BEEF-vdW on rev-vdW-DF2 geometries run on adsorbate-free Ir(111) surface, ordered monolayer of the thiol C12H10S (R-SH → RS* + ½ H2, R = biphenyl-4-yl) (remark: this kind of calculation missed its lab check) finished: energetically most favorable coverage on a per-molecule basis (out of 3.93, 4.49 and 5.24) = 3.93 molecules/nm²
rev-vdW-DF2 run on single Cr atom adsorbed on clean GaN(10-10) (remark: the same calculation in r2SCAN+rVV10 missed its lab check on barriers; the adatom is metastable, as it's lower once it enters or rearranges the surface; assumes that the spin changes freely along the path) finished: hopping barrier along the easiest diffusion direction = 0.332 eV, hopping diffusion barrier along the second easiest direction = 1.372 eV
HSE06 run on zinc blende InP, C–C complex (C_P–C_P), ground-state configuration in each charge state (remark: the pair may not be bound) finished: (2+/2-) transition level above the valence band = 0.80 eV, d(E_T − E_V)/dp, +2/-2 level = -62 meV/GPa, pressure coefficient of the energy separation from the (+2/-2) level up to the CBM = 150 meV/GPa
RPBE + transition-state theory with a kT/h prefactor run on O-vacancy center near the interface of a nitrided SiO2 gate dielectric on polar-oriented 4H-SiC, 0.6 Å into the amorphous SiO2 from interface 2, the C face, (000-1), of 4H-SiC against nitrided SiO2, total charge 0, reaction: Si-C + H2 → Si-H + H-C (remark: one path at one site in one model; may include a change elsewhere in the stack; the reactants have a lower arrangement; not checked against measurements) finished: log10 k_f (k_f in s⁻¹, ZPE-corrected) at 125 °C = -12.3, log10 k_f (k_f in s⁻¹, ZPE-corrected) at 400 °C = -1.8
r2SCAN ΔSCF on r2SCAN+rVV10 geometries run on non-crystalline InGaZnO4 carrying 6.9 OH per nm² of surface, O atom (in C4H13N2OSn; bonded to H and Sn; donating an H bond to O) of the adsorbed product of the step O-Sn(NMe2)3* + H2O → O-Sn(NMe2)2(OH)* + HNMe2 (earlier: Sn(NMe2)4 binds at O-H and loses NMe2 as HNMe2), coverage 0.86 × 10¹⁴ cm⁻² (remark: its lab check passed, but had no case like this; one small patch, and a learned potential made the glass; the surface is metastable, as it has a lower form; the product may have lower forms) finished: O 1s BE (vs. E_vac of the adsorbate-free surface, one-point calibration to experiment) = 535.33 eV, O 1s chemical shift referenced to the substrate's own O 1s line = 0.78 eV, O 1s CLS in the initial-state approximation, relative to the substrate peak = -0.43 eV, O 1s final-state shift vs. the substrate line = 1.21 eV
r2SCAN+rVV10//rev-vdW-DF2 run on step Zr(CH3)Cl3* + H* -> ZrCl3* + CH4* over Al-terminated D0₂₃ ZrAl3(110) (remark: this method puts whole depositions too far uphill) finished: surface reaction energy ΔE, each adsorbate in its own cell = 0.49 eV
RPBE//r2SCAN+rVV10 run on clean Ge(001)-2x1, reaction SiH3Cl(g) → SiH2Cl* + H* (dissociative adsorption; SiH2Cl goes to the Sn atom and H to the Ge atom) at neighbouring atoms of two dimers in one row (bare Ge and bare Sn), 2.56 nm² supercell (remark: r2SCAN+rVV10 missed its lab check on barriers) finished: activation energy from the adsorbed state = 0.50 eV, relative energy of the transition state (zero = separated reactants) = 0.78 eV, backward reaction barrier = 1.03 eV, overall energy barrier (largest rise from any state to a later one) = 0.78 eV
HSE06 on r2SCAN+rVV10 geometries run on Si-doped antipolar orthorhombic Pbca Hf0.25Zr0.75O2 with 3.12% of the cation sites occupied by Si, fully relaxed Zr24Hf7SiO64 supercell, one special quasi-random structure (remark: not checked against measurements) finished: energy relative to the polar orthorhombic Pca2_1 phase = 6.9 meV per formula unit